Calculated properties

DFT-HSE06 predicts that CsPb₂VBr₈ (space group P1̄, No. 2) has a calculated smallest direct band-gap energy Eg,dir of 2.53 eV and a calculated band gap with SOC of 2.45 eV.
DFT-r2SCAN gives WNi₅Cu₂ (space group I4/mmm, No. 139) a N(EF) including spin-orbit coupling of 0.84 per eV per atom and an atomisation energy per atom including spin-orbit effects of 4.78 eV per atom.
DFT-r2SCAN gives Cu8Si (space group I4/mmm) (remark: metallic, and in good metals electrons carry most of the heat) an electronic thermal conductivity from the Wiedemann–Franz law at room temperature of 150 W m-1 K-1, a K/G of 3.10, a vl of 5.25 km s⁻¹, a transverse sound velocity of 2.49 km s⁻¹, a Debye sound velocity vD of 2.81 km s⁻¹, a θD of 370 K and a minimal lattice thermal conductivity (k_min) of 1.1 W m-1 K-1.
r²SCAN shifted to the HSE06 gap predicts that Cs₂TlGaF₆ (space group Fm3̄m, No. 225) has a n(0) of 1.62, an electronic dielectric constant of 2.62, a n(589 nm) of 1.64, an Abbe number of 47, a direct absorption onset at α = 1 μm⁻¹ of 6.63 eV and a calculated absorption edge offset above Eg of 0.47 eV.
DFT-r2SCAN predicts that Ru₂Ir (space group Cmcm, No. 63) has an ε1 at 633 nm of 7.5 and an imaginary part of the relative permittivity at 633 nm of 45.
DFT-r2SCAN predicts that V₉Mn₂ (space group C2/m, No. 12) has a plasma energy ħω_p of 4.79 eV, a r.m.s. Fermi speed of 3.26 ×10⁵ m/s, an electrical resistivity times electron MFP of 7.90 ×10⁻¹⁶ Ω m², a minimum plasma energy ħω_p of 4.45 eV, a plasma frequency along the direction where it is highest of 5.04 eV and a ρ0λ along the best axis of 7.05 ×10⁻¹⁶ Ω m².
DFT-r2SCAN gives Y₂CoSn₂ (space group C2/m, No. 12) a Co spin moment magnitude (with SOC) of 1.39 Bohr magnetons.
DFT-r2SCAN predicts that L12 DyAl₃ has a mean Bader charge on dysprosium atoms of 1.07 e and a mean Bader charge on aluminum atoms of -0.36 e.
DFT-r2SCAN gives Li2InGaS4 (space group I-4) an energy above the convex hull of 2 meV per atom, an E_coh per atom of 3.69 eV per atom and a density of 3.17 g/cm3.
DFT-r2SCAN predicts that Ag₂ZnAl (space group Pmm2, No. 25) has an ε1 at 633 nm of -20 and an imaginary part of the relative permittivity at 633 nm of 18.
DFT-r2SCAN gives Ta2Fe3Si (space group P63/mmc) a maximum ρλ over the transport axes of 17.2 ×10⁻¹⁶ Ω m².
DFT-r2SCAN predicts that La₂MnRh₃Ge₄ (space group P4̄m2, No. 115) has a closest Rh–Ge contact distance of 2.48 angstrom, a closest Mn–Ge contact distance of 2.57 angstrom and a closest La–Ge contact distance of 3.27 angstrom.
DFT-r2SCAN predicts that Ag₂PdGaF₆ (space group P1̄, No. 2) has a paramagnetic Curie–Weiss temperature of -0.20 K.
DFT-r2SCAN predicts that Ba₃AgTe₂O₉ (space group P3̄m1, No. 164) has an imaginary dielectric function ε2 (interband only) at 0.5 eV of 0.00, an imaginary dielectric function ε2 (interband only) at 0.75 eV of 0.00, an imaginary dielectric function ε2 (interband only) at 1 eV of 0.08, an imaginary dielectric function ε2 (interband only) at 1.25 eV of 0.49, an imaginary dielectric function ε2 (interband only) at 1.5 eV of 0.45 and an imaginary dielectric function ε2 (interband only) at 2 eV of 2.4.
r²SCAN+rVV10 gives C11H9N5O (space group P21) an energy separation between the two highest valence bands of 0.00 eV.
DFT-r2SCAN gives WC-type NbN a solar absorptance of an opaque sample of 57 %, a daylight transmittance of a 10 nm film of 28 %, a bandwidth of hyperbolic dispersion of 0.00 eV and a mean imaginary part of the interband dielectric function from 800 to 2500 nm of 7.3.
DFT-r2SCAN predicts that Th₂Cd₃Sn₃ (space group Pmmm, No. 47) has a lightness (L*) of 83, a CIELAB a* (+ red, − green) of -1, a b* of 5 and a colour coordinate C* (CIELAB) of 5.
r²SCAN + spin-orbit coupling predicts that LiSrVF₆ (space group P312, No. 149) has an orbital magnetic moment of vanadium with spins along c of -0.025 Bohr magnetons and an orbital magnetic moment of vanadium with spins along [1 1̄ 0] of -0.040 Bohr magnetons.
DFT-r2SCAN gives ScMgIn (space group P6₃/mmc, No. 194) an EFG tensor eigenvalue Vzz for Sc of -3.62 ×10²¹ V/m², a quadrupole asymmetry parameter for scandium of 0.00, an absolute value of eQV_zz/h at the scandium nucleus of 19.2 MHz, a frequency of the uppermost Sc NQR line of 4.12 MHz, an EFG tensor eigenvalue Vzz for Mg of 1.36 ×10²¹ V/m² and a quadrupole asymmetry parameter for magnesium of 0.00.
DFT-r2SCAN gives MnNiCu2 (space group I-4m2) an average Bader volume of Mn of 10.7 Å3, an average Bader volume of Ni of 12.4 Å3 and an average Bader volume of Cu of 12.0 Å3.
DFT-HSE06 predicts that Na₂Sc₃Cl₈ (space group Cm, No. 8) has a calculated smallest direct band-gap energy Eg,dir of 1.58 eV.
DFT-r2SCAN predicts that V₂Au (space group C2/m, No. 12) has a plasma energy ħω_p of 2.28 eV, a r.m.s. Fermi speed of 1.91 ×10⁵ m/s, an electrical resistivity times electron MFP of 19.4 ×10⁻¹⁶ Ω m², a minimum plasma energy ħω_p of 2.09 eV, a plasma frequency along the direction where it is highest of 2.45 eV and a ρ0λ along the best axis of 16.9 ×10⁻¹⁶ Ω m².
r²SCAN+rVV10 gives Rb₂CaInBr₅ (space group Cmc2₁, No. 36) a closest Ca–Br contact distance of 2.82 angstrom, a closest In–Br contact distance of 3.03 angstrom and a closest Rb–Br contact distance of 3.32 angstrom.
DFT-r2SCAN gives Co₃Al₄ (space group R3̄m, No. 166) a d ln μ/d ln V of the magnetic moment μ of 14.7 and a bulk modulus under hydrostatic loading of 133 GPa.
DFT-r2SCAN predicts that Hf2MoC3 (space group P-3m1) has an imaginary dielectric function ε2 (interband only) at 3 eV of 10 and an imaginary dielectric function ε2 (interband only) at 5 eV of 12.
DFT-r2SCAN predicts that WFe₂B (space group Cmcm, No. 63) has a maximum ρλ over the transport axes of 27.2 ×10⁻¹⁶ Ω m².
DFT-r2SCAN predicts that NbCuAuZn (space group P4mm) has a bandwidth of hyperbolic dispersion of 0.00 eV and a mean imaginary part of the interband dielectric function from 800 to 2500 nm of 36.
DFT-r2SCAN gives Ti₅Ru₄Zn (space group P4/mmm, No. 123) a partial DOS of Ti 3d states at EF per eV and Ti atom of 0.27, a partial DOS of Ru 4d states at EF per eV and Ru atom of 0.087 and a partial DOS of Zn 3d states at EF per eV and Zn atom of 0.006.
DFT-r2SCAN predicts that recoil-free γ-ray resonance absorption by iridium-193 in FeIr₅ (space group P2/m, No. 10) has a mean IS (vs. metallic Ir) of 0.22 mm/s.
DFT-r2SCAN predicts that ordered ZnTe₀.₂Se₀.₈ (space group R3m, No. 160) has a CBM effective mass of 0.13 m_0.
r²SCAN+U gives K₂Pu₃O₈(SeO₃)₂ (space group P1̄, No. 2) a Pu spin moment magnitude (with SOC) of 1.55 Bohr magnetons and a net spin magnetic moment including spin–orbit interaction of 5.60 μB per formula unit.
DFT-r2SCAN gives ScNbRu2 (space group P4/mmm) an absorption cross section per unit volume of a small sphere in water from 400 to 700 nm of 8.6 μm²/μm³ and an absorption cross section per unit volume of a small sphere in water from 700 to 1350 nm of 4.1 μm²/μm³.